Simulation summary

PET-OMAD-S (machine-learned potential) predicts that triclinic Co8P8Te5Se3 (No. 1) (under biaxial strain of -3% in the (001) plane) has an energy relative to the unstrained cell of 30.97 meV/atom and a mean in-plane stress, positive in tension of -11.12 GPa. DFT-r2SCAN predicts that double perovskite ZnUBa2O6 (under biaxial strain of +1.5% in the (001) plane) has an energy relative to the unstrained cell of 3.052 meV/atom and a mean in-plane stress, positive in tension of 2.118 GPa. Stillinger-Weber (force field) gives CdHgS2 (R3m) (+1.5% biaxial strain in the (10-10) plane, other dimensions held) an energy relative to the unstrained cell of 5.251 meV/atom and a mean in-plane stress, positive in tension of 2.184 GPa. DFT-r2SCAN gives cubic BiRhSe (No. 198) (under biaxial strain of +1% in the (111) plane) an energy relative to the unstrained cell of 2.395 meV/atom and a mean in-plane stress, positive in tension of 1.860 GPa. GFN1-xTB (tight binding) predicts that monoclinic Al2Ga2NP3 (No. 8) (under biaxial strain of -1% in the (100) plane) has an energy relative to the unstrained cell of 1.991 meV/atom and a mean in-plane stress, positive in tension of -1.669 GPa. DFT-r2SCAN predicts that cubic Sc4ZnMgSe8 (No. 216) (+1% biaxial strain parallel to (001), zero out-of-plane strain) has an energy relative to the unstrained cell of 1.979 meV/atom and a mean in-plane stress, positive in tension of 1.389 GPa. rev-vdW-DF2 gives rhombohedral In2BaO4 (No. 166) ([1-100]–[11-20] shear strain: +5.4%) an energy relative to the unstrained cell of 2.662 meV/atom and a shear stress of 0.905 GPa. PET-OMat-S+D3(BJ) (machine-learned potential) gives monoclinic Mo3S2Se4 (No. 8) (under biaxial strain of +2.25% in the (001) plane) an energy relative to the unstrained cell of 6.885 meV/atom and a mean in-plane stress, positive in tension of 2.437 GPa.